r2SCAN+rVV10 run on cubic MgO(100)/rhombohedral LaCuO2(01-12) finished: work of separation = 0.848 J m⁻², shortest interatomic distance across the interface = 2.07 Å, dipole potential step across the interface = 0.0897 eV
r2SCAN run on Ba2TiSnO6 (space group Fm-3m), partner: Ag(001) finished: r²SCAN adhesion energy per unit area on silver (001) = 0.93 J m⁻², wetting ratio with the silver (001) surface calculated using the r²SCAN meta-GGA = 0.46
r2SCAN+rVV10 run on cubic CeO2(111)/cubic CaF2(111) finished: work of separation = 1.43 J m⁻², shortest interatomic distance across the interface = 2.41 Å, dipole potential step across the interface = 0.0622 eV
r2SCAN+rVV10 run on tetragonal IrO2(101)/monoclinic Nb2Se(001) finished: work of separation = 2.10 J m⁻², shortest interatomic distance across the interface = 1.98 Å, work function of IrO2 minus that of Nb2Se = 1.80 eV
r2SCAN run on PmO_x-inserted amorphous SiO2/HfO2 (remark: a learned potential made the glass) finished: added stack thickness Δt = 2.66 Å, excess energy per cation over the crystalline oxide = -0.294 eV
r2SCAN+rVV10 run on rhombohedral PdCoO2(0001)/cubic NdTe(100), fit 2 finished: work of separation = 4.22 J m⁻², shortest interatomic distance across the interface = 2.21 Å, work function of PdCoO2 minus that of NdTe = 4.80 eV
r2SCAN+rVV10 run on trigonal La2O3(0001)/cubic CeO2(111) finished: work of separation = 1.92 J m⁻², shortest interatomic distance across the interface = 2.40 Å, dipole potential step across the interface = -0.833 eV
HSE06 with spin–orbit coupling run on Ge–AlGaAs (Al fraction 0.25) heterointerface on GaAs(110) finished: valence band discontinuity ΔEv (positive if higher in Ge) = 0.738 eV, theoretical Eg(Ge) = 0.711 eV, theoretical Eg(Al0.25Ga0.75As) = 1.62 eV